Relaxed structures from a DFT study of Co on Al's site in Al7BN8 (Cm)

They can include metastable forms and reference structures, such as a clean host or a free molecule. Learned potentials proposed many of the starting structures, and made any amorphous part.

A periodic cell (Al41B6CoN48, charge +1, net moment 3 μB), relaxed in DD-RSH-CAM with forces of up to 0.22 eV/Å left:
96
Lattice="9.7657 0 0.0055 4.8829 -9.1373 0.0027 -0.0177 0 -10.5579" pbc="T T T"
N 3.132 -0.025 -10.551
N 12.909 -6.11 -10.529
Al 9.893 -3.05 -10.535
N 8.014 -3.042 -10.538
Al 5.023 -0.013 -10.548
N 5.423 -7.626 -9.633
Co 7.473 -7.594 -9.608
N 10.338 -7.589 -9.633
Al 12.239 -7.589 -9.64
Al 2.492 -4.611 -9.639
N 10.372 -4.601 -9.637
N 5.489 -4.529 -9.637
Al 7.365 -4.508 -9.635
Al 7.371 -1.561 -9.635
Al 2.482 -1.502 -9.634
N 5.491 -1.545 -9.632
N 10.371 -1.501 -9.628
Al 4.952 -4.581 -7.855
Al 9.839 -4.564 -7.854
Al 4.95 -1.516 -7.853
Al 4.954 -7.613 -7.789
Al 9.86 -7.631 -7.837
N 12.809 -7.507 -7.807
N 3.032 -4.709 -7.793
N 7.922 -4.461 -7.806
N 7.911 -1.667 -7.79
Al 9.83 -1.547 -7.848
N 3.032 -1.407 -7.793
N 7.896 -7.785 -7.744
N 5.542 -6.089 -6.987
Al 7.375 -6.077 -6.962
N 10.593 -6.096 -7.009
B 12.222 -6.075 -6.983
Al 2.495 -3.054 -6.974
N 10.423 -3.055 -6.992
N 5.705 -3.049 -7.013
B 7.327 -3.038 -6.985
N 0.817 -0.015 -7.006
B 2.449 -0.025 -6.974
N 5.54 -0.005 -6.99
Al 7.381 -0.019 -6.975
N 12.746 -6.095 -5.406
N 7.862 -3.046 -5.409
N 2.975 -0.012 -5.398
Al 4.878 -6.088 -5.269
N 8.021 -6.094 -5.253
N 3.138 -3.054 -5.255
Al 9.761 -3.052 -5.277
Al 5.015 -3.045 -5.255
Al 4.875 -0.007 -5.271
N 8.017 -0.006 -5.255
Al 9.9 -6.095 -5.248
Al 0.127 -0.011 -5.248
Al 12.259 -7.653 -4.371
N 5.497 -7.593 -4.361
Al 7.38 -7.586 -4.37
N 10.381 -7.644 -4.357
N 5.5 -4.593 -4.36
Al 7.38 -4.599 -4.372
Al 2.495 -4.539 -4.368
N 10.381 -4.547 -4.355
Al 2.494 -1.57 -4.368
N 10.379 -1.556 -4.352
N 5.496 -1.5 -4.352
Al 7.375 -1.494 -4.366
Al 4.957 -7.629 -2.588
Al 9.844 -7.605 -2.583
Al 9.848 -4.58 -2.58
Al 4.956 -4.545 -2.591
Al 4.961 -1.538 -2.577
Al 9.846 -1.518 -2.579
N 12.804 -7.748 -2.519
N 7.923 -7.485 -2.524
N 7.926 -4.699 -2.527
N 3.039 -4.442 -2.517
N 3.04 -1.656 -2.52
N 7.926 -1.391 -2.517
N 5.71 -6.086 -1.755
B 7.341 -6.082 -1.752
N 5.549 -9.136 -1.72
N 10.603 -9.136 -1.739
N 10.435 -6.095 -1.715
Al 12.277 -6.097 -1.707
B 2.458 -3.044 -1.718
N 5.552 -3.047 -1.713
Al 7.389 -3.046 -1.705
N 10.6 -3.048 -1.731
Al 2.502 -0.001 -1.72
B 7.347 0 -1.744
N 7.849 -6.068 -0.174
N 12.75 -9.135 -0.11
N 2.985 -3.056 -0.116
Al 9.786 -6.083 -0.01
Al 5.036 -6.033 -0.018
Al 4.883 -3.03 -0.003
Al 9.757 -0.053 -0.025

A periodic cell (Al41B6CoN48, charge -3, net moment 1 μB), relaxed in DD-RSH-CAM with forces of up to 0.17 eV/Å left:
96
Lattice="9.7657 0 0.0055 4.8829 -9.1373 0.0027 -0.0177 0 -10.5579" pbc="T T T"
Al 4.894 -9.127 -10.547
Al 9.883 -9.136 -10.525
Al 5.039 -6.112 -10.527
Al 9.694 -6.114 -10.529
N 12.891 -6.068 -10.547
N 8.007 -3.057 -10.517
Al 9.88 -3.056 -10.52
Al 4.871 -3.044 -10.546
Al 2.482 -4.605 -9.651
N 5.308 -7.646 -9.631
N 10.432 -7.611 -9.634
Al 12.326 -7.583 -9.64
Al 7.393 -4.648 -9.627
N 10.377 -4.592 -9.634
N 5.482 -4.538 -9.64
N 5.506 -1.556 -9.624
Al 7.377 -1.567 -9.645
N 10.375 -1.508 -9.63
Al 2.499 -1.432 -9.644
Co 7.56 -7.332 -9.456
Al 4.995 -7.611 -7.868
Al 9.769 -7.623 -7.869
Al 4.975 -4.591 -7.862
Al 9.776 -4.599 -7.872
Al 4.947 -1.508 -7.853
Al 9.844 -1.541 -7.851
N 12.801 -7.472 -7.752
N 3.043 -4.717 -7.796
N 7.927 -1.602 -7.801
N 3.04 -1.459 -7.788
N 7.881 -4.299 -7.733
N 7.953 -7.913 -7.508
Al 7.415 -6.137 -7.121
Al 12.262 -9.117 -6.97
N 5.551 -6.092 -6.987
N 10.601 -6.099 -7.002
B 12.223 -6.113 -7.003
Al 2.49 -3.079 -6.989
N 10.415 -3.075 -6.997
N 5.688 -3.03 -7.005
B 7.344 -3.023 -7.001
N 0.813 -0.031 -6.983
N 5.552 -0.006 -6.985
B 2.473 -0.019 -6.931
N 12.758 -6.099 -5.376
N 7.859 -3.011 -5.393
Al 4.893 -6.095 -5.287
N 8.006 -6.076 -5.299
Al 9.876 -6.099 -5.271
N 3.119 -3.065 -5.252
Al 9.755 -3.058 -5.284
Al 4.997 -3.038 -5.262
N 2.974 -0.067 -5.303
Al 4.866 -0.006 -5.28
N 12.896 -9.136 -5.233
Al 0.126 -0.014 -5.25
N 5.497 -7.597 -4.364
Al 7.387 -7.581 -4.399
N 10.379 -7.641 -4.359
Al 12.259 -7.645 -4.353
Al 2.494 -4.554 -4.364
N 5.487 -4.583 -4.37
Al 7.371 -4.587 -4.426
N 10.383 -4.554 -4.36
Al 7.372 -1.487 -4.35
Al 2.48 -1.592 -4.329
N 10.362 -1.569 -4.34
N 5.491 -1.503 -4.341
Al 4.972 -7.621 -2.578
Al 9.836 -7.6 -2.574
N 7.929 -7.491 -2.575
Al 4.959 -4.554 -2.585
N 7.922 -4.627 -2.624
Al 9.83 -4.588 -2.578
Al 4.944 -1.531 -2.559
Al 9.842 -1.515 -2.559
N 12.817 -7.739 -2.518
N 3.043 -4.447 -2.527
N 3.027 -1.676 -2.512
N 7.924 -1.398 -2.511
N 5.699 -6.077 -1.769
B 7.36 -6.04 -1.766
Al 7.401 -9.101 -1.662
N 10.438 -6.095 -1.717
Al 12.268 -6.091 -1.692
Al 7.393 -3.06 -1.687
N 10.591 -3.051 -1.725
B 2.465 -3.033 -1.697
N 5.548 -3.044 -1.713
N 0.671 0 -1.728
N 5.726 -0.001 -1.743
B 7.348 -0.016 -1.704
N 7.908 -5.915 -0.387
N 2.988 -3.055 -0.122
N 7.877 -0.026 -0.148
N 3.207 -0.065 -0.024

A periodic cell (Al41B6CoN48, charge -3, net moment 3 μB), relaxed in DD-RSH-CAM with forces of up to 0.17 eV/Å left:
96
Lattice="9.7657 0 0.0055 4.8829 -9.1373 0.0027 -0.0177 0 -10.5579" pbc="T T T"
Al 4.873 -9.134 -10.552
Al 5.021 -6.101 -10.534
Al 9.696 -6.09 -10.505
N 12.887 -6.08 -10.535
Al 4.888 -3.058 -10.541
N 8.008 -3.075 -10.514
Al 9.881 -3.054 -10.517
Al 4.999 -0.006 -10.527
N 5.336 -7.646 -9.635
N 10.401 -7.611 -9.636
Al 12.288 -7.583 -9.629
Al 7.428 -4.676 -9.579
Al 2.496 -4.602 -9.636
N 5.503 -4.552 -9.638
N 10.401 -4.575 -9.636
N 5.5 -1.557 -9.626
Al 7.375 -1.581 -9.631
Al 2.497 -1.47 -9.649
N 10.374 -1.5 -9.633
Co 7.448 -7.489 -9.53
Al 4.989 -7.609 -7.854
Al 9.744 -7.561 -7.864
Al 5.007 -4.576 -7.853
Al 9.732 -4.637 -7.881
Al 4.935 -1.49 -7.85
N 12.816 -7.46 -7.76
N 3.073 -4.715 -7.793
N 7.917 -1.562 -7.794
Al 9.832 -1.555 -7.849
N 3.031 -1.478 -7.799
N 7.853 -4.215 -7.7
N 7.908 -7.948 -7.576
Al 7.468 -6.109 -7.18
N 10.416 -9.112 -6.99
Al 12.249 -9.089 -6.969
N 5.582 -6.093 -6.999
N 10.652 -6.089 -6.982
B 12.243 -6.104 -6.997
Al 2.486 -3.096 -6.99
N 10.41 -3.087 -7
N 5.677 -2.996 -6.989
B 7.33 -2.978 -6.981
N 0.802 -0.043 -6.986
B 2.459 -0.037 -6.943
N 12.786 -6.093 -5.369
N 7.857 -2.986 -5.374
Al 9.752 -9.131 -5.279
Al 4.917 -6.093 -5.298
N 8.022 -6.08 -5.318
Al 9.895 -6.091 -5.272
Al 9.753 -3.058 -5.287
Al 4.995 -3.032 -5.254
N 2.976 -0.066 -5.324
Al 0.118 -0.013 -5.253
N 12.887 -9.127 -5.229
N 3.116 -3.062 -5.246
N 5.505 -7.598 -4.368
Al 7.393 -7.581 -4.419
N 10.386 -7.634 -4.351
Al 12.266 -7.632 -4.351
Al 2.502 -4.555 -4.361
N 5.499 -4.582 -4.371
Al 7.383 -4.585 -4.44
N 10.39 -4.548 -4.351
Al 2.484 -1.585 -4.334
N 10.367 -1.564 -4.343
N 5.49 -1.491 -4.34
Al 7.372 -1.477 -4.337
Al 4.97 -7.622 -2.585
Al 9.838 -7.597 -2.572
N 7.93 -7.504 -2.588
Al 4.964 -4.558 -2.588
N 7.926 -4.643 -2.621
Al 9.836 -4.586 -2.574
Al 4.954 -1.535 -2.561
Al 9.842 -1.515 -2.563
N 12.815 -7.739 -2.512
N 3.047 -4.447 -2.522
N 3.035 -1.679 -2.508
N 7.924 -1.393 -2.496
N 5.699 -6.085 -1.77
B 7.364 -6.054 -1.766
N 5.553 -9.136 -1.722
Al 7.399 -9.118 -1.69
N 10.433 -6.093 -1.705
Al 12.267 -6.091 -1.686
Al 7.398 -3.069 -1.686
B 2.469 -3.038 -1.698
N 5.554 -3.049 -1.713
N 10.594 -3.046 -1.725
N 5.721 -0.001 -1.736
B 7.344 -0.016 -1.693
N 7.891 -5.979 -0.372
N 3.003 -3.055 -0.127
N 7.865 -0.024 -0.135
N 3.181 -0.057 -0.021

A periodic cell (Al41B6CoN48, charge +3, atomic moments summing to 2.8 μB), relaxed in HSE06 with forces of up to 0.23 eV/Å left:
96
Lattice="9.7657 0 0.0055 4.8829 -9.1373 0.0027 -0.0177 0 -10.5579" pbc="T T T"
Al 5.075 -0.019 -10.55
Al 9.95 -6.13 -10.456
N 8.005 -3.101 -10.538
Al 9.892 -3.074 -10.536
Co 7.25 -7.79 -9.684
N 10.541 -7.654 -9.673
Al 12.381 -7.621 -9.669
Al 7.357 -1.563 -9.656
N 5.423 -7.667 -9.65
N 8.189 -6.168 -9.584
Al 2.525 -4.606 -9.638
N 5.506 -4.564 -9.642
N 10.416 -4.578 -9.597
N 5.464 -1.573 -9.63
Al 2.461 -1.527 -9.637
N 10.358 -1.515 -9.634
Al 7.338 -4.405 -9.454
N 8.257 -6.828 -8.381
Al 10.066 -7.532 -7.93
Al 4.939 -4.571 -7.854
Al 9.784 -1.562 -7.869
Al 4.952 -7.622 -7.821
N 12.82 -7.493 -7.786
N 3.052 -4.712 -7.792
Al 9.849 -4.514 -7.827
N 7.883 -1.6 -7.799
Al 4.945 -1.499 -7.847
N 7.916 -4.231 -7.69
N 2.989 -1.409 -7.747
N 10.36 -9.081 -7.02
Al 12.231 -9.119 -6.976
N 5.559 -6.1 -7.013
B 12.246 -6.058 -6.972
N 10.638 -6.037 -7
Al 7.355 -5.849 -6.981
Al 2.486 -3.118 -6.95
N 5.682 -3.022 -7.01
B 7.334 -2.963 -6.961
N 10.425 -3.021 -6.967
N 0.848 -0.058 -6.993
B 2.289 -0.459 -6.773
N 12.735 -6.096 -5.401
N 7.843 -3.007 -5.375
N 2.937 -0.086 -5.445
Al 4.858 -6.098 -5.288
N 8.009 -6.116 -5.315
Al 9.894 -6.098 -5.268
Al 4.99 -3.048 -5.258
Al 9.741 -3.043 -5.258
Al 4.863 -0.015 -5.294
N 7.973 -0.007 -5.255
N 3.116 -3.073 -5.237
Al 0.065 -0.026 -5.23
Al 7.33 -7.622 -4.483
Al 12.226 -7.652 -4.374
N 5.47 -7.606 -4.385
N 10.335 -7.649 -4.368
Al 2.465 -4.558 -4.361
N 5.49 -4.606 -4.378
Al 7.364 -4.583 -4.434
N 10.346 -4.558 -4.351
N 5.46 -1.499 -4.364
Al 2.466 -1.626 -4.31
N 10.363 -1.555 -4.339
Al 7.339 -1.486 -4.345
Al 4.911 -7.671 -2.612
Al 9.831 -7.611 -2.589
N 7.872 -7.459 -2.596
N 7.879 -4.78 -2.565
Al 9.833 -4.609 -2.576
Al 4.915 -4.541 -2.613
Al 4.944 -1.547 -2.583
Al 9.814 -1.539 -2.571
N 12.773 -7.761 -2.527
N 3.008 -4.455 -2.517
N 3.025 -1.668 -2.498
N 7.898 -1.421 -2.512
B 7.2 -6.116 -2.246
N 5.751 -6.113 -1.807
N 5.691 -0.012 -1.76
N 10.375 -6.111 -1.671
Al 12.246 -6.11 -1.707
B 2.438 -3.067 -1.713
N 5.527 -3.068 -1.724
Al 7.354 -3.079 -1.702
N 10.572 -3.071 -1.733
N 0.653 -0.013 -1.735
Al 2.476 -0.01 -1.739
B 7.33 -0.031 -1.738
N 7.874 -0.048 -0.163
N 2.979 -3.053 -0.12
Al 5.037 -6.078 -0.022
N 12.943 -6.09 -0.001
Al 4.874 -3.056 -0.011
Al 9.742 -0.067 -0.038
N 3.173 -0.023 0.002

A periodic cell (Al41B6CoN48, charge +2), relaxed in HSE06 with forces of up to 0.16 eV/Å left:
96
Lattice="9.7657 0 0.0055 4.8829 -9.1373 0.0027 -0.0177 0 -10.5579" pbc="T T T"
Al 9.941 -9.111 -10.536
N 7.984 -9.046 -10.464
N 12.943 -6.087 -10.53
N 8.012 -3.044 -10.538
Al 9.892 -3.046 -10.532
N 10.458 -7.579 -9.677
Al 12.313 -7.586 -9.654
Co 7.42 -7.516 -9.72
N 5.612 -7.624 -9.642
Al 2.497 -4.603 -9.636
N 10.369 -4.598 -9.63
N 5.5 -4.529 -9.634
Al 7.366 -4.487 -9.611
Al 2.453 -1.477 -9.582
N 5.453 -1.529 -9.629
Al 7.359 -1.549 -9.647
N 10.358 -1.494 -9.611
N 8.021 -7.331 -8.154
Al 9.931 -7.562 -7.925
Al 4.945 -4.578 -7.857
Al 9.831 -4.556 -7.851
Al 5.021 -7.634 -7.817
N 12.863 -7.52 -7.814
N 3.039 -4.724 -7.789
N 7.91 -4.345 -7.788
N 7.88 -1.641 -7.793
Al 9.78 -1.578 -7.849
Al 4.95 -1.507 -7.837
N 2.997 -1.422 -7.716
N 10.385 -9.094 -7.02
Al 12.247 -9.129 -6.982
N 5.545 -6.093 -6.995
N 10.626 -6.078 -7.019
B 12.245 -6.072 -6.979
Al 7.359 -5.952 -7.01
N 10.416 -3.059 -6.978
N 5.689 -3.04 -7.012
B 7.327 -3.018 -6.998
N 0.847 -0.082 -6.971
Al 2.482 -3.128 -6.938
B 2.309 -0.43 -6.762
N 12.74 -6.102 -5.4
N 7.85 -3.048 -5.397
N 2.947 -0.078 -5.416
Al 4.87 -6.101 -5.276
N 8.021 -6.121 -5.309
Al 9.905 -6.105 -5.269
Al 9.746 -3.06 -5.261
Al 4.874 -0.016 -5.293
N 7.991 -0.014 -5.257
N 3.128 -3.07 -5.225
Al 5.01 -3.059 -5.249
Al 0.085 -0.024 -5.216
N 10.354 -7.657 -4.368
Al 12.242 -7.66 -4.368
N 5.485 -7.605 -4.366
Al 7.355 -7.598 -4.409
N 5.499 -4.61 -4.361
Al 7.379 -4.617 -4.383
N 10.367 -4.561 -4.354
N 5.474 -1.502 -4.358
Al 7.357 -1.502 -4.36
Al 2.485 -4.558 -4.344
Al 2.481 -1.616 -4.295
N 10.37 -1.566 -4.331
Al 4.944 -7.632 -2.588
Al 9.845 -7.602 -2.588
N 7.914 -7.481 -2.552
Al 9.848 -4.585 -2.575
Al 4.955 -4.549 -2.587
Al 4.969 -1.534 -2.57
Al 9.826 -1.521 -2.559
N 12.797 -7.753 -2.52
N 7.92 -4.723 -2.524
N 3.038 -4.43 -2.497
N 3.045 -1.639 -2.461
N 7.912 -1.391 -2.514
N 5.721 -6.097 -1.765
B 7.321 -6.104 -1.829
N 5.549 -9.135 -1.716
Al 7.373 -9.106 -1.714
N 10.595 -9.134 -1.736
N 10.44 -6.096 -1.719
Al 12.284 -6.097 -1.696
Al 7.382 -3.052 -1.704
B 2.452 -3.042 -1.692
N 5.546 -3.049 -1.709
N 10.597 -3.047 -1.723
B 7.355 -0.001 -1.734
N 7.874 -6.092 -0.176
N 2.974 -3.014 -0.089
N 7.896 -0.002 -0.125
Al 9.831 -6.094 -0.001
Al 5.059 -6.049 -0.008
Al 4.876 -3.033 0.001
Al 0.021 -0.026 -0.015

A periodic cell (Al41B6CoN48, charge +1, atomic moments summing to 1 μB), relaxed in HSE06:
96
Lattice="9.7657 0 0.0055 4.8829 -9.1373 0.0027 -0.0177 0 -10.5579" pbc="T T T"
N 7.991 -9.089 -10.506
Al 9.921 -9.124 -10.533
N 12.924 -6.099 -10.525
N 8.011 -3.056 -10.538
Al 9.89 -3.049 -10.534
N 5.581 -7.625 -9.634
Co 7.431 -7.597 -9.612
N 10.359 -7.579 -9.628
Al 12.253 -7.576 -9.635
Al 2.493 -4.604 -9.642
N 10.368 -4.603 -9.64
N 5.485 -4.534 -9.636
Al 7.357 -4.525 -9.634
Al 7.37 -1.562 -9.643
Al 2.464 -1.486 -9.604
N 5.477 -1.538 -9.639
N 10.36 -1.495 -9.625
Al 4.947 -4.585 -7.854
Al 9.838 -4.569 -7.856
Al 4.951 -1.521 -7.851
N 7.886 -7.816 -7.785
Al 4.978 -7.621 -7.826
Al 9.849 -7.638 -7.846
N 12.822 -7.501 -7.806
N 3.029 -4.712 -7.794
N 7.919 -4.458 -7.808
N 7.905 -1.67 -7.796
Al 9.82 -1.553 -7.844
N 3.029 -1.409 -7.781
N 5.54 -6.096 -6.993
Al 7.37 -6.082 -6.981
N 10.592 -6.104 -7.017
B 12.227 -6.09 -6.993
Al 2.494 -3.063 -6.967
N 5.706 -3.053 -7.016
N 10.421 -3.06 -6.991
B 7.328 -3.043 -6.992
N 0.82 -0.026 -7.008
B 2.439 -0.047 -6.977
N 5.541 -0.007 -6.994
Al 7.385 -0.012 -6.979
N 12.739 -6.097 -5.404
N 7.856 -3.052 -5.409
N 2.974 -0.015 -5.403
Al 4.872 -6.095 -5.276
N 8.024 -6.104 -5.271
Al 9.904 -6.098 -5.256
Al 5.013 -3.05 -5.255
Al 9.757 -3.053 -5.274
Al 0.125 -0.013 -5.251
Al 4.876 -0.009 -5.275
N 8.017 -0.008 -5.255
N 3.135 -3.05 -5.245
Al 12.258 -7.655 -4.368
N 5.493 -7.595 -4.365
Al 7.374 -7.59 -4.382
N 10.377 -7.647 -4.359
N 5.497 -4.6 -4.362
Al 7.378 -4.609 -4.377
Al 2.494 -4.54 -4.362
N 10.378 -4.549 -4.356
Al 2.494 -1.562 -4.354
N 5.494 -1.503 -4.354
Al 7.375 -1.495 -4.364
N 10.378 -1.558 -4.348
Al 4.95 -7.625 -2.59
Al 9.847 -7.6 -2.585
Al 9.848 -4.579 -2.579
Al 4.956 -4.549 -2.588
Al 4.964 -1.533 -2.575
Al 9.84 -1.513 -2.573
N 12.801 -7.749 -2.515
N 7.923 -7.476 -2.536
N 7.925 -4.704 -2.529
N 3.039 -4.429 -2.509
N 3.041 -1.636 -2.489
N 7.921 -1.387 -2.51
N 5.713 -6.09 -1.761
B 7.335 -6.093 -1.771
N 5.543 -9.13 -1.715
Al 7.372 -9.103 -1.719
N 10.597 -9.131 -1.731
B 12.233 -9.132 -1.727
N 10.437 -6.092 -1.713
Al 12.281 -6.091 -1.697
B 2.454 -3.035 -1.71
N 5.547 -3.045 -1.714
Al 7.386 -3.049 -1.707
N 10.597 -3.042 -1.73
N 7.842 -6.116 -0.186
N 12.759 -9.129 -0.107
N 2.979 -3.023 -0.112
Al 5.058 -6.066 -0.005
Al 9.777 -6.092 -0.009
Al 4.88 -3.037 -0.003
Al 0.014 -0.013 -0.009

A periodic cell (Al41B6CoN48, atomic moments summing to 3.6 μB), relaxed in HSE06:
96
Lattice="9.7657 0 0.0055 4.8829 -9.1373 0.0027 -0.0177 0 -10.5579" pbc="T T T"
Al 5.004 -6.082 -10.542
N 12.891 -6.089 -10.534
N 8.014 -3.047 -10.536
Al 9.892 -3.047 -10.533
N 3.163 -0.021 -10.549
Al 5.032 -0.002 -10.538
N 5.449 -7.63 -9.63
Co 7.387 -7.627 -9.626
N 10.374 -7.587 -9.63
Al 12.263 -7.58 -9.638
Al 2.484 -4.603 -9.647
N 10.366 -4.599 -9.635
N 5.487 -4.54 -9.636
Al 7.367 -4.535 -9.648
N 5.496 -1.552 -9.634
Al 7.375 -1.561 -9.643
Al 2.486 -1.485 -9.64
N 10.371 -1.495 -9.632
Al 4.952 -4.585 -7.857
Al 9.835 -4.564 -7.855
Al 4.953 -1.518 -7.857
Al 9.837 -1.539 -7.852
Al 4.949 -7.606 -7.844
Al 9.842 -7.636 -7.85
N 12.796 -7.489 -7.786
N 3.031 -4.709 -7.798
N 7.917 -4.453 -7.804
N 7.917 -1.662 -7.794
N 3.034 -1.403 -7.794
N 7.918 -7.789 -7.735
N 5.541 -6.093 -6.991
Al 7.379 -6.098 -6.979
N 10.588 -6.096 -7.013
B 12.218 -6.095 -6.993
Al 2.499 -3.054 -6.981
N 5.709 -3.05 -7.016
N 10.424 -3.052 -6.992
B 7.334 -3.045 -6.997
N 0.822 -0.007 -7.013
B 2.455 -0.008 -6.987
N 5.543 -0.01 -6.991
Al 7.382 -0.007 -6.977
N 12.74 -6.095 -5.399
N 7.858 -3.049 -5.409
N 2.974 -0.013 -5.39
Al 4.875 -6.095 -5.276
N 8.019 -6.095 -5.255
Al 9.897 -6.095 -5.255
N 3.136 -3.05 -5.256
Al 9.759 -3.05 -5.277
Al 5.014 -3.049 -5.258
Al 0.132 -0.006 -5.257
Al 4.875 -0.007 -5.276
N 8.02 -0.005 -5.253
Al 12.26 -7.652 -4.363
N 5.495 -7.592 -4.358
Al 7.378 -7.586 -4.366
N 10.378 -7.645 -4.357
N 5.494 -4.597 -4.359
Al 7.376 -4.603 -4.372
Al 2.495 -4.539 -4.367
N 10.379 -4.546 -4.356
Al 2.494 -1.565 -4.36
N 10.377 -1.555 -4.352
N 5.497 -1.502 -4.356
Al 7.379 -1.494 -4.364
Al 4.961 -7.627 -2.578
Al 9.843 -7.605 -2.578
Al 4.959 -4.556 -2.579
Al 9.843 -4.581 -2.577
Al 4.96 -1.535 -2.576
Al 9.845 -1.513 -2.572
N 12.807 -7.748 -2.515
N 7.923 -7.484 -2.524
N 7.923 -4.691 -2.532
N 3.041 -4.439 -2.52
N 3.039 -1.658 -2.514
N 7.926 -1.391 -2.517
Al 7.39 -9.132 -1.7
N 5.711 -6.09 -1.743
B 7.343 -6.086 -1.732
N 10.432 -6.093 -1.716
Al 12.272 -6.093 -1.7
B 2.46 -3.044 -1.718
N 5.549 -3.046 -1.713
Al 7.389 -3.046 -1.703
N 10.599 -3.047 -1.732
N 0.669 0.001 -1.715
N 5.723 0 -1.742
B 7.347 -0.001 -1.726
N 7.865 -6.063 -0.183
N 2.982 -3.046 -0.123
N 7.866 -0.003 -0.122
Al 9.769 -6.097 -0.001
Al 4.883 -3.043 0.002
Al 0.003 -0.001 -0.002

A periodic cell (Al41B6CoN48, charge -1, atomic moments summing to 2.8 μB), relaxed in HSE06:
96
Lattice="9.7657 0 0.0055 4.8829 -9.1373 0.0027 -0.0177 0 -10.5579" pbc="T T T"
Al 4.863 -3.044 -10.553
Al 5.002 -6.098 -10.535
N 12.879 -6.08 -10.54
N 8.014 -3.034 -10.536
Al 9.89 -3.049 -10.531
Al 5.012 -0.004 -10.536
Al 7.372 -4.545 -9.669
N 5.36 -7.64 -9.632
Co 7.373 -7.624 -9.618
N 10.38 -7.589 -9.629
Al 12.277 -7.58 -9.64
Al 2.479 -4.605 -9.65
N 10.365 -4.601 -9.634
N 5.486 -4.542 -9.639
N 5.503 -1.556 -9.631
Al 7.376 -1.555 -9.646
Al 2.495 -1.476 -9.649
N 10.375 -1.501 -9.635
Al 4.95 -7.608 -7.857
Al 4.956 -4.59 -7.862
Al 9.832 -4.567 -7.858
Al 4.954 -1.519 -7.859
Al 9.848 -1.532 -7.855
Al 9.823 -7.645 -7.848
N 12.786 -7.482 -7.771
N 3.032 -4.71 -7.799
N 7.914 -4.451 -7.804
N 7.925 -1.657 -7.797
N 3.041 -1.408 -7.794
N 7.943 -7.789 -7.655
B 7.355 -9.112 -6.974
N 5.541 -6.095 -6.99
Al 7.385 -6.119 -6.977
N 10.586 -6.097 -7.011
B 12.213 -6.105 -6.996
Al 2.501 -3.052 -6.988
N 5.711 -3.053 -7.017
B 7.339 -3.054 -7.006
N 10.425 -3.053 -6.995
N 0.825 -0.003 -7.007
N 5.551 -0.019 -6.985
Al 7.384 -0.006 -6.976
N 12.743 -6.097 -5.394
N 7.86 -3.046 -5.414
N 2.976 -0.021 -5.36
Al 4.877 -6.096 -5.279
Al 9.891 -6.097 -5.257
N 3.135 -3.054 -5.26
Al 9.759 -3.052 -5.281
Al 5.013 -3.048 -5.262
Al 0.137 -0.004 -5.257
Al 4.873 -0.007 -5.275
N 8.015 -6.084 -5.243
N 8.023 -0.005 -5.25
Al 12.263 -7.652 -4.36
N 5.496 -7.591 -4.356
Al 7.382 -7.582 -4.357
N 10.381 -7.645 -4.358
N 5.49 -4.594 -4.36
Al 7.372 -4.594 -4.375
Al 2.497 -4.542 -4.369
N 10.382 -4.546 -4.359
Al 2.492 -1.571 -4.357
N 10.373 -1.559 -4.354
N 5.499 -1.504 -4.354
Al 7.38 -1.494 -4.364
Al 4.968 -7.624 -2.572
Al 9.84 -7.606 -2.575
N 7.924 -4.666 -2.553
Al 4.96 -4.557 -2.576
Al 9.838 -4.58 -2.579
Al 4.954 -1.534 -2.573
Al 9.846 -1.514 -2.571
N 12.812 -7.746 -2.516
N 7.927 -7.483 -2.524
N 3.043 -4.442 -2.526
N 3.035 -1.671 -2.525
N 7.927 -1.391 -2.521
Al 7.397 -9.134 -1.691
N 5.711 -6.084 -1.741
B 7.354 -6.064 -1.709
N 10.435 -6.093 -1.724
Al 12.27 -6.092 -1.702
B 2.462 -3.044 -1.718
N 5.549 -3.044 -1.712
Al 7.391 -3.041 -1.702
N 10.599 -3.049 -1.733
N 0.669 -0.003 -1.72
N 5.725 -0.001 -1.745
B 7.344 -0.003 -1.72
N 7.886 -5.998 -0.22
N 2.981 -3.058 -0.126
N 7.86 -0.009 -0.136
Al 4.885 -9.135 0.003
Al 9.75 -6.101 -0.006
N 3.193 -0.068 -0.02
